crystal & space group & theory & result \\
\hline
Ti3Ta2Ge3 & P63/mcm, #193 & DFT (r2SCAN) & electric field gradient Vzz at Ti -3.65 ×10²¹ V/m²; (Vxx − Vyy)/Vzz at the Ti site 0.06; Ti NQCC (absolute value) 21.8 MHz; highest nuclear quadrupole resonance frequency of titanium 4.67 MHz; electric field gradient Vzz at Ta -16.2 ×10²¹ V/m²; (Vxx − Vyy)/Vzz at the Ta site 0.00 \\
La2MgRh3Sb4 & P-4m2, #115 & DFT (r2SCAN) & electric field gradient Vzz at La 3.27 ×10²¹ V/m²; (Vxx − Vyy)/Vzz at the La site 0.44; La NQCC (absolute value) 16.3 MHz; highest nuclear quadrupole resonance frequency of lanthanum 3.42 MHz; electric field gradient Vzz at Mg -0.30 ×10²¹ V/m²; (Vxx − Vyy)/Vzz at the Mg site 0.00 \\
Fe3Ni2 & Pmna & DFT (r2SCAN) & electric field gradient Vzz at Ni 1.37 ×10²¹ V/m²; (Vxx − Vyy)/Vzz at the Ni site 0.83; Ni NQCC (absolute value) 5.37 MHz; highest nuclear quadrupole resonance frequency of nickel 2.98 MHz \\
La2PdPt3Ga4 & P-4m2, #115 & DFT (r2SCAN) & electric field gradient Vzz at La 4.67 ×10²¹ V/m²; (Vxx − Vyy)/Vzz at the La site 0.60; La NQCC (absolute value) 23.3 MHz; highest nuclear quadrupole resonance frequency of lanthanum 4.80 MHz; electric field gradient Vzz at Pd 9.39 ×10²¹ V/m²; (Vxx − Vyy)/Vzz at the Pd site 0.00 \\
Ca2SnGe2 & P4/mbm, #127 & DFT (r2SCAN) & electric field gradient Vzz at Ca 1.67 ×10²¹ V/m²; (Vxx − Vyy)/Vzz at the Ca site 0.46; Ca NQCC (absolute value) 1.65 MHz; highest nuclear quadrupole resonance frequency of calcium 0.346 MHz; electric field gradient Vzz at Sn -17.9 ×10²¹ V/m²; (Vxx − Vyy)/Vzz at the Sn site 0.00 \\
FeCuSb & P4/nmm, #129 & DFT (r2SCAN) & electric field gradient Vzz at Sb -9.91 ×10²¹ V/m²; (Vxx − Vyy)/Vzz at the Sb site 0.00; Sb NQCC (absolute value) 130 MHz; highest nuclear quadrupole resonance frequency of antimony 39.0 MHz \\
C15H16AlN3O & P-1, #2 & r²SCAN+rVV10 & electric field gradient Vzz at Al -6.61 ×10²¹ V/m²; (Vxx − Vyy)/Vzz at the Al site 0.66; Al NQCC (absolute value) 23.4 MHz; highest nuclear quadrupole resonance frequency of aluminum 6.56 MHz; electric field gradient Vzz at O 14.8 ×10²¹ V/m²; (Vxx − Vyy)/Vzz at the O site 0.04 \\
RhZn2Al & I4/mmm, #139 & DFT (r2SCAN) & electric field gradient Vzz at Al 2.94 ×10²¹ V/m²; (Vxx − Vyy)/Vzz at the Al site 0.00; Al NQCC (absolute value) 10.4 MHz; highest nuclear quadrupole resonance frequency of aluminum 3.12 MHz \\